Simulation summary

Calculations on a neutral Ga-on-Sb antisite in GaAlAsSb (space group R3m) (28-atom cell, from the pure elements) with PBE yield a defect formation enthalpy ΔHf of 1.59 eV.

Calculations on neutral Sn_Cu in CuInP₄Sn₂ (space group I4̄, tetragonal) (32-atom supercell, referenced to the pure elements) with PW91 (remark: doubtful: it includes the strain energy of another functional's geometry) yield a defect formation enthalpy ΔHf of 3.17 eV.

Calculations on neutral Ge_Si (site 1 of 2) in ordered Ge₀.₂₅Si₀.₇₅O₂ (space group Cmmm, orthorhombic) (24-atom supercell, referenced to the pure elements) with MACE-MPA-0 (machine-learned potential) yield a defect formation enthalpy ΔHf of 3.10 eV.

Calculations on a neutral W-on-Mo antisite in WMoS3Se (space group P3m1) (24-atom cell, from the pure elements) with LDA (remark: doubtful: it includes the strain energy of another functional's geometry) yield a defect formation enthalpy ΔHf of 0.16 eV.

With r2SCAN, we obtain for a neutral Hf vacancy in HfZr2CN2 (space group P3m1) (24-atom cell, from the pure elements) (remark: doubtful) a defect formation enthalpy ΔHf of 5.10 eV.

With PBE, we obtain for neutral Niᵢ in Al₅Cu₂Ni₂Pt (space group P3m1, trigonal) (30-atom supercell, referenced to the pure elements) (remark: doubtful: it includes the strain energy of another functional's geometry) a defect formation enthalpy ΔHf of -0.95 eV.

Calculations on neutral V_N (site 2 of 4) in Mo₇N₈Ti (space group P3m1, trigonal) (32-atom supercell, referenced to the pure elements) with PET-MAD-S 1.6 (machine-learned potential) yield a defect formation enthalpy ΔHf of 2.20 eV.

With SevenNet-0 (machine-learned potential), we obtain for neutral V_Pd in CdLi₂Pd (space group Fm3̄m, cubic) (32-atom supercell, referenced to the pure elements) a defect formation enthalpy ΔHf of 1.07 eV.

With PBE, we obtain for a neutral Cu interstitial in In5AlN6 (space group R3) (24-atom cell, from the pure elements) (remark: doubtful: it includes the strain energy of another functional's geometry) a defect formation enthalpy ΔHf of 3.67 eV.

Calculations on a neutral Co vacancy in KCo2In9 (space group P6/mmm) (24-atom cell, from the pure elements) with PBE (remark: doubtful) yield a defect formation enthalpy ΔHf of 0.54 eV.

Calculations on a neutral S vacancy in TiSn2SSe5 (space group P3m1) (36-atom cell, from the pure elements) with PBE+D3(BJ) yield a defect formation enthalpy ΔHf of 1.58 eV.

Calculations on neutral Zn_Hg (site 3 of 3) in ordered Mg₀.₂Hg₀.₆Zn₀.₂Te (space group Imm2, orthorhombic) (30-atom supercell, referenced to the pure elements) with PBE+D3(BJ) (remark: doubtful: it includes the strain energy of another functional's geometry) yield a defect formation enthalpy ΔHf of -0.63 eV.